Computed values

At the HSE level, a Si vacancy near the interface of nitrided SiO2 on Si0.75Ge0.25(110) strained to Si (8.5 Å into the Si0.75Ge0.25 from interface 1, at a site bonded to 3 Ge + 1 Si) (remark: one site in one model; this method missed its lab check) shows an isotropic HFCC (29Si) of the atom with the largest spin population, charge state -3 of -525.8 MHz.
At the HSE level, a Ge vacancy near the interface in a HfO2/SiO2/Si0.75Ge0.25(001) stack, Si0.75Ge0.25 strained to Si (4.5 Å into the Si0.75Ge0.25 from interface 4, the lower (001) face of Si0.75Ge0.25 against SiO2, at a site bonded to 1 Ge + 3 Si) (remark: one site in one model; this method missed its lab check) shows an isotropic HFCC (29Si) of the atom with the largest spin population, charge state +1 of -287.3 MHz.
According to HSE, O_i close to the Si(001)–HfO2 boundary (0.9 Å into the amorphous HfO2 from interface 2, the lower (001) face of Si against HfO2, bonded to 1 Hf + 1 Si at charge 0, bonded to 1 Hf + 1 Si at charge -2) (remark: one site in one model; its rebonding leaves an atom further out short of a bond; this method missed its lab check) has an isotropic HFCC (29Si) of the atom with the largest spin population, charge state -1 of -312.2 MHz.
According to HSE, an O vacancy with added 2 Cl near the interface of SiO2 on Si(001) (model 2) (0.8 Å into the Si from interface 1) (remark: one site in one model; this method missed its lab check) has an isotropic HFCC (29Si) of the atom with the largest spin population, charge state -1 of -507.6 MHz.
At the HSE level, (V_N + F) near the interface of polar-oriented GaN with overlying Si3N4 (1.2 Å into the amorphous Si3N4 from interface 1, the Ga face, (0001), of GaN against Si3N4) (remark: one site in one model; this method missed its lab check) shows an isotropic HFCC (29Si) of the atom with the largest spin population, charge state +1 of -615.1 MHz.